First-principles data

DFT (LDA) predicts that SnPb2CaTe4 (#123) (+2.4% biaxial strain parallel to (001)) has a ΔE vs. the undeformed cell of 14.29 meV/atom and an average in-plane stress (σ_xx + σ_yy)/2 (tensile > 0) of 2.833 GPa.
DFT-PBEsol gives In2Ga4PAs5 (Pmm2) (-2.4% uniaxial strain along [001]) a ΔE vs. the undeformed cell of 2.898 meV/atom and a σ_uniaxial (tensile > 0) of -1.574 GPa.
PET-OMAD-S+D3(BJ) (machine-learned potential) gives zinc-blende CdTe (F-43m) (-2% biaxial strain in the (110) plane) a ΔE vs. the undeformed cell of 5.358 meV/atom and an average in-plane stress (σ_xx + σ_yy)/2 (tensile > 0) of -1.315 GPa.
MACE-MPA-0 (machine-learned potential) predicts that TiSrSb (#139) (+1% biaxial strain parallel to (110)) has a ΔE vs. the undeformed cell of 1.433 meV/atom and an average in-plane stress (σ_xx + σ_yy)/2 (tensile > 0) of 0.801 GPa.
DFT-PBEsol gives KRbMg3GeP4 (P2) (-2.4% uniaxial strain along [001]) a ΔE vs. the undeformed cell of 1.350 meV/atom and a σ_uniaxial (tensile > 0) of -0.756 GPa.
vdW-DF3-opt1 gives NbAg3S2TeSe (#8) (-1% biaxial strain parallel to (001)) a ΔE vs. the undeformed cell of 1.272 meV/atom and an average in-plane stress (σ_xx + σ_yy)/2 (tensile > 0) of -0.704 GPa.
DFT-r2SCAN gives PdSrH6 (#166) (-2.25% axial strain in the [0001] direction) a ΔE vs. the undeformed cell of 0.928 meV/atom and a σ_uniaxial (tensile > 0) of -1.271 GPa.
PET-OMAD-S (machine-learned potential) predicts that Zn4Ca3BaGe4 (#12) (-0.8% axial strain in the [001] direction) has a ΔE vs. the undeformed cell of 0.588 meV/atom and a σ_uniaxial (tensile > 0) of -1.045 GPa.